At the HSE06 level, the Mg_Hf-C_O complex in orthorhombic HfO2 (space group No. 29) (charge +1, spin 1/2, on the O site with 3 Hf at a mean 2.10 Å, about C1 symmetry, nucleus: O with 1 C at 1.41 Å, 2 Hf at 2.16 to 2.32 Å and 1 Mg at 2.34 Å, 1.41 Å from the atom with the most spin) (remark: the electron may be partly the host's own) shows a PAW-sphere p spin population of the atom of 0.053 electrons.

At the HSE06 level, interstitial H in amorphous In-Ga-Mg-O with an In:Ga:Mg atomic ratio of 1:1:1 (averaged over 4 sites with In1Mg1 surroundings) (remark: a learned potential made the glass; not checked against measurements; in r2SCAN it would probably ionise first at some sites) shows a minimum one-step diffusion barrier for H hopping between metal neighbors in the -1 charge state of 0.95 eV.

At the transition-state theory on rev-vdW-DF2//r2SCAN+rVV10 level, the reaction As(CH3)3(g) → As(CH3)2* + CH3* (dissociative adsorption; As(CH3)2 goes to the Sb atom and CH3 to the Ga atom) at two bonded surface atoms (bare Ga and bare Sb) on clean (110) surface of GaSb (1.58 nm² slab cell) (remark: r2SCAN+rVV10 missed its lab check on barriers; a lower path may exist; one fragment hasn't reached its own site) shows a log10 of the number of barrier crossings per second per free site from the gas at 1 Torr, 400 °C of -8.3, a log10 of the number of barrier crossings per second per free site from the gas at 1 Torr, 550 °C of -6.5, a log10 of the number of barrier crossings per second per free site from the gas at 1 Torr, 700 °C of -5.3, a base-10 logarithm of the rate constant (s⁻¹) at 400 °C, with the adsorbed state as the initial state of -2.2, a base-10 logarithm of the rate constant (s⁻¹) at 550 °C, with the adsorbed state as the initial state of 0.5 and a base-10 logarithm of the rate constant (s⁻¹) at 700 °C, with the adsorbed state as the initial state of 2.4.

According to HSE06 on r2SCAN geometries, an O atom (bonded to 1 In, 2 Ga and 1 Zn at 1.88 to 2.18 Å) in amorphous indium gallium zinc oxide with an atomic ratio of In:Ga:Zn = 1:4:1 (quenched sample no. 8, free of defects) (remark: such values missed their lab check; a learned potential made the glass) has an electric quadrupole coupling constant C_Q of the O-17 nucleus of 1.78 MHz.

At the B3LYP-D4/C-PCM level, the first transition state in the aqueous cleavage of the Si-Si bond of SiH(SiH3)2-SiH3 (a cluster model of silicon) by OH⁻ (no further explicit waters, etchant at 1 mol/L, associative path; at this point: Si-O forms) shows a Si–Si_LG distance (LG: leaving group) of 2.337 Å, a magnitude of the unstable-mode frequency of 85 cm⁻¹, a silicon–oxygen separation along the forming bond of 2.987 Å and an angle between the forming bond and the leaving-group bond of 70 °.

According to harmonic transition-state theory on RPBE//rev-vdW-DF2, the reaction SiH2I2* → SiHI2* + H* on Si-terminated C54-TiSi2(111) precovered with 3.7 N(CH3)2 per nm² (1.36 nm² cell) (remark: the layer rearranges into a higher form than its reference, and a lower one may exist) has a log₁₀(k_−1/s⁻¹), reverse step, per site with θ = 1 for each reacting adsorbate, T = 300 °C of 8.5.

At the r2SCAN-D4/SMD//B3LYP-D4 level, the NH3-assisted Ta-O hydrolysis step in aqueous etching of Ta2O5 (modeled by the TaO(OH)2-OTaO(OH)2 cluster) (3 additional explicit water molecules, 1 M etchant, hydrolysis) (remark: this method missed its lab check; no saddle was found, so a constrained structure stands in for it; includes the metal's uptake of water; the metal may hold too few waters; forms with a further bridge, which can be much lower, were left out) shows a G(TS) − ΣG(isolated reactants) for Ta–O bond cleavage at 25 °C of -60.7 kJ/mol.

According to HSE06, the Ti_Hf-P_Si complex in zircon-type HfSiO4 (charge -2, spin 1/2, about C1 symmetry, nucleus: O with 1 P at 1.56 Å and 1 Hf at 2.07 Å, 2.75 Å from the atom with the most spin) has a smallest-magnitude principal value of the ¹⁷O hyperfine tensor of -8.00 MHz, an intermediate-magnitude principal value of the ¹⁷O hyperfine tensor of -8.07 MHz, an oxygen-17 hyperfine interaction tensor eigenvalue farthest from zero of -14.9 MHz and a core correction A1c to the ¹⁷O Fermi-contact hyperfine coupling of 1.40 MHz.